Calculated properties

## Ru(0001) (clean surface), reaction Ru(tmm)(CO)3 → C7H5O3Ru* + H* (by C-H scission; Ru(tmm)(CO)3 = tricarbonyl(trimethylenemethane)ruthenium) at a full inhibitor layer of p-toluidine (bound by toluidine → C7H8N* + ½ H2; 1.9 per nm²), 1.57 nm² periodic slab model
r2SCAN+rVV10 results
remark: the inhibitors move aside, over an unknown barrier
C–H distance between the reacting atoms in the transition state: 1.56 Å
H–Ru distance between the reacting atoms in the transition state: 3.46 Å
C–Ru distance between the reacting atoms in the transition state: 2.10 Å

## W(110) (clean surface), reaction AlMe3 → C3H8Al* + H* (by C-H scission; AlMe3 = trimethylaluminium) at a full inhibitor layer of butanethiol (bound by BuSH → C4H9S* + ½ H2; 6.1 per nm²), less one molecule per cell,, 1.48 nm² periodic slab model
r2SCAN+rVV10 results
remark: the inhibitors move aside, over an unknown barrier; the reference layer relaxed to a lower form
C–H distance between the reacting atoms in the transition state: 1.57 Å
H–W distance between the reacting atoms in the transition state: 1.91 Å
C–W distance between the reacting atoms in the transition state: 2.21 Å